Computed values

Q: What does DFT-r2SCAN give for Hf2TaC2 (C2/c)?
A: The volume-specific absorption cross-section σ_abs/V of a small sphere in H₂O (400–700 nm) is 15 μm²/μm³ and the volume-specific absorption cross-section σ_abs/V of a small sphere in H₂O (700–1350 nm) is 7.0 μm²/μm³.

Q: What does DFT-r2SCAN give for SrFeNiAs2 (I-4m2, no. 119)?
A: The volume dependence of the magnetic moment, ∂ln m/∂ln V is 0.54 and the bulk modulus −V(∂P/∂V) is 66.4 GPa.

Task: estimate the DFT-HSE06 result for Rb2Mn2USe6 (C2/m, no. 12).
Answer: calculated bandgap energy 0.00 eV

Task: estimate the r2SCAN + SOC result for KHgBrF2 (P21/m, no. 11).
Answer: valence-band spin splitting 0.00 meV, valence-band linear Rashba/Dresselhaus spin-splitting coefficient 0.00 eV Å, spin-splitting energy ΔE (CB) 0.00 meV and spin-splitting coefficient αCB 0.00 eV Å